compound & symmetry & method & ΔH$_f$ [eV per atom] \\
\hline
Au$_3$Pd$_4$Sb$_2$ & No. 12 & DFT (r2SCAN) & -0.22 \\
ZrCeNaS$_4$ & No. 74 & r2SCAN+rVV10 & -1.92 \\
Al$_2$Ir$_2$Mn$_2$TiHf & No. 115 & DFT (r2SCAN) & -0.73 \\
AlCaSi & No. 109 & DFT (r2SCAN) & -0.43 \\
C14H16Cl2N4O4 & C2/c & r2SCAN+rVV10 & -0.34 \\
ZrAt2 & P21/m & r2SCAN+rVV10 & -0.76 \\
K3Na3VBr8 & R-3m & r2SCAN+U+rVV10 & -1.73 \\
LuZn$_3$P$_3$ & P6$_3$/mmc & DFT (r2SCAN) & -0.71 \\
Au2Sn2Sb & Cc & r2SCAN+rVV10 & -0.03 \\
SnGaSbO$_6$ & No. 163 & DFT (r2SCAN) & -1.77 \\
FeSc$_3$B$_7$ & No. 63 & DFT (r2SCAN) & -0.79 \\
La6Cu5Ga & Cmmm & DFT (r2SCAN) & -0.20 \\